compound & system & method & remark & energy relative to the preferred form with site symmetry m [eV] & mean nearest-neighbour distance of tantalum [angstrom] & shortest Ta nearest-neighbor distance [angstrom] & longest Ta nearest-neighbor bond length [angstrom] & Ta off-center displacement [angstrom] & total magnetic moment per dopant [μB] \\
\hline
MgZnO2 (Pmc21) with Ta on 6.25% of the Zn sites (1.3×10²¹ cm⁻³) & ordered alloy, periodic array of neutral dopants, at the undoped r2SCAN lattice, third-lowest competing form, site symmetry m & r²SCAN & not checked against measurements & 0.30 & 2.014 & 1.914 & 2.157 & 0.33 & 1 \\